First-principles data

Task: estimate the GGA-PBEsol result for W4Nb(110) in I4/mmm (9.0 Å film).
Answer: surface energy 3.37 J/m²

Q: What does SevenNet-0 (machine-learned potential) give for NiCoFe(11-20) in P3m1 (3.7 Å film)?
A: The surface energy is 2.21 J/m².

Q: What does GGA-PBEsol give for WRuO5(010) in Amm2 (7.8 Å film)?
A: The surface energy is 0.76 J/m².

Task: estimate the GGA-PBEsol result for Ni3Co2Fe(100) in C2/m (6.0 Å film).
Answer: surface energy 2.35 J/m²

Q: What does PET-MAD-S 1.6 (machine-learned potential) give for GaLiAu(110) in F-43m (14.9 Å film)?
A: The surface energy is 0.63 J/m².

Task: estimate the SevenNet-l3i5 (machine-learned potential) result for ZnLi(110) in Pm-3m (4.3 Å film).
Answer: surface energy 0.40 J/m²

Q: What does PBE+D3(BJ) give for trigonal tellurium(0001) (11.9 Å film)?
A: The surface energy is 0.47 J/m².

Task: estimate the BKS (force field) result for the (100) surface of stishovite (SiO2) in P42/mnm (6.4 Å film).
Answer: surface energy 3.02 J/m²
In the lab, SiO2 (amorphous) shows a mean surface energy of 0.26 J/m² (siloxane (Si-O-Si) surface).

Q: What does MACE-MPA-0 (machine-learned potential) give for In3AsSb2(11-20) in P3m1 (4.5 Å film)?
A: The surface energy is 0.33 J/m².

Q: What does SevenNet-l3i5 (machine-learned potential) give for L11 CuNi(10-10) (5.7 Å film)?
A: The surface energy is 1.81 J/m².

Task: estimate the GGA-PBEsol result for ordered ZnS0.5Se0.5(11-20) in R3m (7.8 Å film).
Answer: surface energy 0.44 J/m²

Q: What does Stillinger-Weber (force field) give for the (010) surface of CdHgZnTe3 in Imm2 (11.4 Å film)?
A: The surface energy is 0.56 J/m².

Q: What does DFT-LDA give for MoGeSi(110) in I4mm (9.3 Å film) (remark: doubtful: it includes the strain energy of another functional's geometry)?
A: The surface energy is 2.23 J/m².

Q: What does DFT-LDA give for rhombohedral antimony(0001) in R-3m (3.7 Å film) (remark: doubtful: it includes the strain energy of another functional's geometry)?
A: The surface energy is 0.34 J/m².

Task: estimate the GGA-PBE result for Al4TiLa(11-20) in P6/mmm (8.9 Å film) (remark: doubtful: it includes the strain energy of another functional's geometry).
Answer: surface energy 1.08 J/m²

Task: estimate the PET-MAD-S 1.6 (machine-learned potential) result for InTi2C MAX phase(11-20) (7.8 Å film).
Answer: surface energy 2.33 J/m²